transition-state theory on rev-vdW-DF2//r2SCAN+rVV10 gives the reaction O-H* + GaCl3 → O-GaCl2* + HCl on amorphous HfO2 with 6.7 OH/nm² (1.19 nm² cell, gas at 10 Pa) (remark: this method missed its lab check on sticking probabilities; a lower path may exist; an upper limit; one patch of a glass that a learned potential made; the products lie above the transition state; the saddle covers only an earlier part of the step; with estimated vibrations) a log10 of the reaction probability per collision (250 °C) of 0.0. transition-state theory on r2SCAN+rVV10 predicts that the reaction [C4H7O2]* + MoO2Cl2 → Cl* + [C4H7O2]MoO2Cl* at a full inhibitor layer of butanoic acid (bound by nPrCOOH → C4H7O2* + ½ H2; 5.6 per nm²), less one molecule per cell, on clean TiN (100) facet (1.78 nm² cell, gas at 10 Pa) (remark: not checked against measurements; from a constrained structure, not a true saddle; no saddle was found; the adsorbed precursor is ionized, so this holds only at about one per cell; with estimated vibrations) has a log10 of the forward rate per site in s⁻¹, ignoring the reverse reaction (400 °C) of 4.2.